| crystal | system | theory | remark | outward kinetic energy left to the Ti once it has escaped (estimated after a recoil of 23.52 eV) [eV] | outward kinetic energy left to the Ti once it has escaped (estimated after a recoil of 26.28 eV) [eV] |
|---|---|---|---|---|---|
| O-modified TiN(100) (11.2 O nm⁻² added to the bare surface) | recoil ejection of Ti from the surface, outward normal kick, Ti site with 1 Ti-N and 4 Ti-O bonds to the surface, 0.42 Å down from the uppermost atom, 0.71 nm² surface cell at 0 K | r2SCAN molecular dynamics | not checked against measurements; the free atom's calculated spin isn't the real one's | 1.29 | 4.24 |